Calculated properties

the aqueous cleavage of the Si-Si bond of SiH(SiH3)(OH)-SiH3 (a cluster model of silicon) by HF with H3O⁺, 3 further explicit waters, etchant at 1 mol/L, its parts already together, associative path
functional: DLPNO-CCSD(T)/CBS//B3LYP-D4 plus ωB97M-V/SMD solvation
remark: this method missed its lab check
Gibbs energy of the reactant complex relative to the separated reactants (25 °C): 21.6 kJ/mol
Gibbs energy of the first transition state relative to the separated reactants (Si-F forms and H transfer, 25 °C): 88.7 kJ/mol
Gibbs energy of the first intermediate relative to the separated reactants (adduct, 25 °C): 73.5 kJ/mol
Gibbs energy of the second intermediate relative to the separated reactants (adduct, 25 °C): 20.6 kJ/mol
Gibbs energy of the third transition state relative to the separated reactants (Si-Si breaks and 2 H transfers, 25 °C): 122.6 kJ/mol
Gibbs energy of the product complex relative to the separated reactants (25 °C): -99.0 kJ/mol

the aqueous cleavage of the Sc-O bond of Sc(OH)2(H2O)-OSi(OH)3 (a cluster model of a silicate of Sc) by HF, 3 further explicit waters, etchant at 1 mol/L, a path on which the metal first binds the new group
functional: ωB97M-V/C-PCM//B3LYP-D4
remark: this method missed its lab check; includes the metal's uptake of water; the metal may hold too few waters; forms with a further bridge, which can be much lower, were left out
Gibbs energy of the reactant complex relative to the separated reactants (25 °C): -77.6 kJ/mol
Gibbs energy of the first transition state relative to the separated reactants (Sc-F forms, 25 °C): -42.7 kJ/mol
Gibbs energy of the intermediate relative to the separated reactants (with the bond whole and a new group other than water on the metal, 25 °C): -110.3 kJ/mol
Gibbs energy of the second transition state relative to the separated reactants (Sc-O breaks, 25 °C): -55.2 kJ/mol
Gibbs energy of the product complex relative to the separated reactants (25 °C): -91.3 kJ/mol

the aqueous cleavage of the W-O bond of WO2(OH)-OWO2OH (a cluster model of WO3) by NH2OH (by its O), 3 further explicit waters, etchant at 1 mol/L, a path on which the metal first binds the new group
functional: LC-ωPBE-D3(BJ)/SMD//B3LYP-D4
remark: this method missed its lab check; includes the metal's uptake of water; the metal may hold too few waters; forms with a further bridge, which can be much lower, were left out
Gibbs energy of the reactant complex relative to the separated reactants (25 °C): -59.3 kJ/mol
Gibbs energy of the first transition state relative to the separated reactants (W-O forms and H transfer, 25 °C): -44.7 kJ/mol
Gibbs energy of the intermediate relative to the separated reactants (with the bond whole and a new group other than water on the metal, 25 °C): -75.1 kJ/mol
Gibbs energy of the second transition state relative to the separated reactants (W-O breaks, 25 °C): -33.0 kJ/mol
Gibbs energy of the product complex relative to the separated reactants (25 °C): -38.1 kJ/mol

water-phase oxidation of Ge-H in the SiGe model cluster GeH2(SiH3)-H by peroxyacetic acid with HF, 3 further explicit waters, etchant at 1 mol/L, its parts already together, one-step oxidation
functional: ωB97M-V/SMD//B3LYP-D4
remark: this method missed its lab check
Gibbs energy of the reactant complex relative to the separated reactants (25 °C): 26.1 kJ/mol
Gibbs energy of the product complex relative to the separated reactants (25 °C): -347.2 kJ/mol

aqueous cleavage of the Si-N bond of SiCl(OH)2-NHSiH3 (a cluster model of nitride with leftover Cl) by HF with HCl, 3 further explicit waters, etchant at 1 mol/L, its parts already together, associative path
functional: ωB97M-V/SMD//B3LYP-D4
remark: this method missed its lab check
Gibbs energy of the reactant complex relative to the separated reactants (25 °C): 17.8 kJ/mol
Gibbs energy of the first transition state relative to the separated reactants (Si-F forms, 25 °C): 39.6 kJ/mol
Gibbs energy of the intermediate relative to the separated reactants (adduct, 25 °C): -26.6 kJ/mol
Gibbs energy of the second transition state relative to the separated reactants (Si-N breaks, 25 °C): -4.9 kJ/mol
Gibbs energy of the product complex relative to the separated reactants (25 °C): -67.7 kJ/mol

Si–O bond cleavage by aqueous F⁻ in the low-k organosilicate cluster model Si(CH3)F2-OSiH3, 3 further explicit waters, etchant at 1 mol/L, associative path
functional: ωB97M-V/SMD//B3LYP-D4
remark: this method missed its lab check
Gibbs energy of the reactant complex relative to the separated reactants (25 °C): 26.6 kJ/mol
Gibbs energy of the first transition state relative to the separated reactants (Si-F forms, 25 °C): 28.2 kJ/mol
Gibbs energy of the intermediate relative to the separated reactants (adduct, 25 °C): 11.7 kJ/mol
Gibbs energy of the product complex relative to the separated reactants (25 °C): 25.0 kJ/mol

H3O⁺-mediated Ga–N bond hydrolysis in Ga(OH)2(H2O)–NH2 (GaN cluster model) in aqueous solution, 3 further explicit waters, etchant at 1 mol/L, hydrolysis
functional: r²SCAN-D4/SMD//B3LYP-D4
remark: this method missed its lab check; includes the metal's uptake of water; the metal may hold too few waters
Gibbs energy of the reactant complex relative to the separated reactants (25 °C): -15.8 kJ/mol

aqueous cleavage of the Si-Si bond of SiF3-SiH2CH3 (a cluster model of carbon-doped silicon) by water, 3 further explicit waters, in pure water, associative path
functional: PBE0-D3(BJ)/SMD//B3LYP-D4
remark: this method missed its lab check
Gibbs energy of the reactant complex relative to the separated reactants (25 °C): 23.8 kJ/mol
Gibbs energy of the first transition state relative to the separated reactants (Si-O forms, 25 °C): 26.8 kJ/mol
Gibbs energy of the first intermediate relative to the separated reactants (adduct, 25 °C): 19.7 kJ/mol
Gibbs energy of the second transition state relative to the separated reactants (Si-O forms, 25 °C): 52.8 kJ/mol
Gibbs energy of the second intermediate relative to the separated reactants (adduct, 25 °C): 47.4 kJ/mol
Gibbs energy of the third transition state relative to the separated reactants (Si-Si breaks and H transfer, 25 °C): 127.7 kJ/mol

breaking of the Si-O bond in a cluster model of SiGe, Si(GeH3)3-OH, on reaction with HF in the aqueous phase, 3 further explicit waters, etchant at 1 mol/L, associative path
functional: LC-ωPBE-D3(BJ)/SMD//B3LYP-D4
remark: this method missed its lab check
Gibbs energy of the reactant complex relative to the separated reactants (25 °C): 18.3 kJ/mol
Gibbs energy of the intermediate relative to the separated reactants (adduct, 25 °C): 65.9 kJ/mol
Gibbs energy of the second transition state relative to the separated reactants (Si-O breaks and 2 H transfers, 25 °C): 64.1 kJ/mol
Gibbs energy of the product complex relative to the separated reactants (25 °C): 16.0 kJ/mol

aqueous cleavage of the Si-O bond of Si-OH at a bridgehead of the cage Si(OSiH2O)3SiH (a cluster model of SiO2) by water (helped by H3PO4), 3 further explicit waters, etchant at 1 mol/L, associative path
functional: LC-ωPBE-D3(BJ)/SMD//B3LYP-D4
remark: this method missed its lab check
Gibbs energy of the reactant complex relative to the separated reactants (25 °C): 14.7 kJ/mol
Gibbs energy of the first transition state relative to the separated reactants (Si-O forms, 25 °C): 69.9 kJ/mol
Gibbs energy of the intermediate relative to the separated reactants (adduct, 25 °C): 58.6 kJ/mol
Gibbs energy of the second transition state relative to the separated reactants (Si-O breaks and 2 H transfers, 25 °C): 72.9 kJ/mol
Gibbs energy of the product complex relative to the separated reactants (25 °C): 27.0 kJ/mol

the aqueous oxidation of the Si-Si bond of SiF3-SiH2PH2 (a cluster model of phosphorus-doped silicon) by peracetic acid, 3 further explicit waters, etchant at 1 mol/L, multistep oxidation
functional: ωB97M-V/C-PCM//B3LYP-D4
remark: this method missed its lab check
Gibbs energy of the reactant complex relative to the separated reactants (25 °C): 28.4 kJ/mol
Gibbs energy of the first transition state relative to the separated reactants (Si-O forms and H transfer, 25 °C): 41.9 kJ/mol
Gibbs energy of the intermediate relative to the separated reactants (adduct, 25 °C): 38.2 kJ/mol
Gibbs energy of the second transition state relative to the separated reactants (2 Si-O bonds form, Si-Si breaks and O-O breaks, 25 °C): 69.1 kJ/mol
Gibbs energy of the product complex relative to the separated reactants (25 °C): -504.6 kJ/mol

Si–O bond cleavage in Si(OH)3-OAl(OH)2(H2O) (aluminum silicate cluster model) by HF with H3O⁺ in aqueous solution, 3 further explicit waters, etchant at 1 mol/L, its parts already together, associative path
functional: ωB97M-V/C-PCM//B3LYP-D4
remark: this method missed its lab check; includes the metal's uptake of water; the metal may hold too few waters; forms with a further bridge, which can be much lower, were left out
Gibbs energy of the reactant complex relative to the separated reactants (25 °C): -75.3 kJ/mol
Gibbs energy of the first transition state relative to the separated reactants (Si-F forms, 25 °C): -26.1 kJ/mol
Gibbs energy of the first intermediate relative to the separated reactants (adduct, 25 °C): -34.7 kJ/mol
Gibbs energy of the second transition state relative to the separated reactants (2 H transfers, 25 °C): -18.2 kJ/mol
Gibbs energy of the second intermediate relative to the separated reactants (adduct, 25 °C): -63.0 kJ/mol
Gibbs energy of the third transition state relative to the separated reactants (Si-O breaks, 25 °C): -27.8 kJ/mol

aqueous SiH2(OH)-SiH3 + H2O reaction assisted by NH3 (Si–Si cleavage in a cluster model of silicon), 3 further explicit waters, etchant at 1 mol/L, associative path
functional: LC-ωPBE-D3(BJ)/SMD//B3LYP-D4
remark: this method missed its lab check
Gibbs energy of the reactant complex relative to the separated reactants (25 °C): 18.8 kJ/mol
Gibbs energy of the first transition state relative to the separated reactants (Si-O forms and H transfer, 25 °C): 45.2 kJ/mol
Gibbs energy of the first intermediate relative to the separated reactants (adduct, 25 °C): 40.1 kJ/mol
Gibbs energy of the second transition state relative to the separated reactants (Si-Si breaks, 25 °C): 67.9 kJ/mol
Gibbs energy of the second intermediate relative to the separated reactants (with the bond broken and a new group on the center, 25 °C): 44.3 kJ/mol
Gibbs energy of the third transition state relative to the separated reactants (H transfer, 25 °C): 43.2 kJ/mol

aqueous cleavage of the Si-Si bond of SiF3-SiH2CH3 (a cluster model of carbon-doped silicon) by HF, 3 further explicit waters, etchant at 1 mol/L, associative path
functional: ωB97M-V/C-PCM//B3LYP-D4
remark: this method missed its lab check
Gibbs energy of the reactant complex relative to the separated reactants (25 °C): 28.0 kJ/mol
Gibbs energy of the first transition state relative to the separated reactants (Si-F forms and H transfer, 25 °C): 34.8 kJ/mol
Gibbs energy of the intermediate relative to the separated reactants (adduct, 25 °C): 28.8 kJ/mol
Gibbs energy of the second transition state relative to the separated reactants (Si-Si breaks and 2 H transfers, 25 °C): 133.6 kJ/mol
Gibbs energy of the product complex relative to the separated reactants (25 °C): -96.2 kJ/mol

aqueous cleavage of the Ge-Ge bond of Ge(OGeH3)(GeH3)2-GeH3 (a cluster model of germanium under its native oxide) by HF, 3 further explicit waters, etchant at 1 mol/L, direct path with no adduct
functional: LC-ωPBE-D3(BJ)/SMD//B3LYP-D4
remark: this method missed its lab check
Gibbs energy of the reactant complex relative to the separated reactants (25 °C): 13.5 kJ/mol
Gibbs energy of the first transition state relative to the separated reactants (Ge-F forms, Ge-Ge breaks and H transfer, 25 °C): 155.7 kJ/mol
Gibbs energy of the intermediate relative to the separated reactants (with the bond broken and a new group on the center, 25 °C): 136.2 kJ/mol
Gibbs energy of the product complex relative to the separated reactants (25 °C): 7.6 kJ/mol

the aqueous oxidation of the Si-Si bond of SiH(OH)2-SiH3 (a cluster model of silicon) by peracetic acid with HF, 3 further explicit waters, etchant at 1 mol/L, its parts already together, multistep oxidation
functional: PBE0-D3(BJ)/SMD//B3LYP-D4
remark: this method missed its lab check
Gibbs energy of the reactant complex relative to the separated reactants (25 °C): 7.4 kJ/mol
Gibbs energy of the first intermediate relative to the separated reactants (adduct, 25 °C): 56.1 kJ/mol
Gibbs energy of the second intermediate relative to the separated reactants (adduct, 25 °C): 32.5 kJ/mol
Gibbs energy of the third transition state relative to the separated reactants (2 Si-O bonds form, Si-Si breaks and O-O breaks, 25 °C): 53.4 kJ/mol
Gibbs energy of the product complex relative to the separated reactants (25 °C): -517.7 kJ/mol